First-principles data

| Compound | Symmetry | System | Method | Result |
|---|---|---|---|---|
| AgCd2AlTe4 | I-42m | - | PET-MAD-S 1.6+D3(BJ) (machine-learned potential) | G_Hill 13.63 GPa; polycrystalline Young's modulus (Hill) 37.07 GPa; c11 54.83 GPa; c12 38.98 GPa; c13 38.67 GPa; c33 53.39 GPa |
| Ca2PtH4 | I4/mmm | - | PET-OMAD-S (machine-learned potential) | G_Hill 36.33 GPa; polycrystalline Young's modulus (Hill) 89.51 GPa; c11 111.5 GPa; c12 25.72 GPa; c13 28.57 GPa; c33 112.4 GPa |
| HfVB4 | Pmmm | 1 + 1 superlattice | PET-OMat-S (machine-learned potential) | G_Hill 221.9 GPa; polycrystalline Young's modulus (Hill) 517.3 GPa; Poisson's ratio (Voigt–Reuss–Hill average) 0.165; polycrystalline longitudinal elastic wave velocity v_l 8.114 km/s; speed of sound (shear waves, polycrystal) 5.138 km/s; Θ_D (elastic) 809.6 K |
| Ta2WB2 | P4/mbm | - | PET-MAD-S 1.6 (machine-learned potential) | G_Hill 182.3 GPa; polycrystalline Young's modulus (Hill) 430.2 GPa; c11 478.7 GPa; c12 90.16 GPa; c13 111.8 GPa; c33 433.1 GPa |
| Mg4GeSe5 | I4/m | - | PET-OMAD-S (machine-learned potential) | G_Hill 39.26 GPa; polycrystalline Young's modulus (Hill) 97.12 GPa; Poisson's ratio (Voigt–Reuss–Hill average) 0.237; polycrystalline longitudinal elastic wave velocity v_l 4.995 km/s; speed of sound (shear waves, polycrystal) 2.933 km/s; Θ_D (elastic) 353.4 K |
| Cd5STe3Se | P1 | - | Stillinger-Weber (force field) | G_Hill 24.51 GPa; polycrystalline Young's modulus (Hill) 62.73 GPa; highest phonon frequency at q = 0 for the cell used in the calculation 337.9 cm-1; ΔE_mix vs. I-4 Cd5STe4 and I-4 Cd5SSe4 5.992 meV per atom; Poisson's ratio (Voigt–Reuss–Hill average) 0.280; polycrystalline longitudinal elastic wave velocity v_l 3.744 km/s |
| Ca3Zn2Ga | P4/mmm | - | PET-OMAD-S (machine-learned potential) | G_Hill 23.76 GPa; polycrystalline Young's modulus (Hill) 58.87 GPa; c11 54.73 GPa; c12 29.16 GPa; c13 28.21 GPa; c33 57.33 GPa |
| Rb4TeSe | P4/mmm | - | DFT (LDA) | G_Hill 6.50 GPa; polycrystalline Young's modulus (Hill) 17.22 GPa; c11 24.72 GPa; c12 12.57 GPa; c13 11.73 GPa |